DFT results

Substitutional arsenic on the selenium site (As_Se) (site 2 of 3) in ordered CsLaS0.5Se1.5 in P3m1 (16.7% As) was studied in PBEsol+D3, where its calculated largest energy gap near the Fermi level equals 0.983 eV and its calculated HOMO-LUMO energy gap ΔEHL equals 0.000 eV. Within BEEF-vdW, the (11-20) surface of ScCuOS in R-3m (9.0 Å film) (remark: doubtful: it includes the strain energy of another functional's geometry) is found to have a surface formation energy of 0.69 J/m². Neutral antisite aluminum on the scandium sublattice (Al_Sc) (site 2 of 2) in ScAl2N3 in Cm (36-atom cell) was studied in B3LYP, where its calculated largest energy gap near the Fermi level equals 5.317 eV and its calculated HOMO-LUMO energy gap ΔEHL equals 5.317 eV. Within HSE, a neutral Sc-on-Ta antisite in ScHf2TaC4 in P2/m (32-atom cell, from the pure elements) (remark: doubtful: it includes the strain energy of another functional's geometry) is found to have a defect formation energy of 1.75 eV.